DFT results

formula, space group, case, method, remark, surface energy γ [J m⁻²]
Ni₄BeSi, No. 12, "(101)-oriented surface, treated as non-magnetic", r2SCAN, -, 2.1
P₄S₆ (tetraphosphorus hexasulfide), No. 14, (111)-oriented surface, r2SCAN+rVV10, -, 0.1
CuTcO₄, No. 82, (100)-oriented surface, r2SCAN+U, -, 0.2
CaNd₃Sc₄Te₈, No. 164, (10-10)-oriented surface, r2SCAN, -, 0.6
LiVCl₆, No. 148, (10-10)-oriented surface, r2SCAN+rVV10, perhaps lowered by a distortion, 0.3
ZrNb₃O₆, No. 182, (10-11)-oriented surface, r2SCAN, -, 1.5
Tl2MgNiAl10F36, P-1, (100) surface, r2SCAN, -, 0.8
Lu3HfN4, Pm-3m, (100) surface, PBEsol, -, 1.4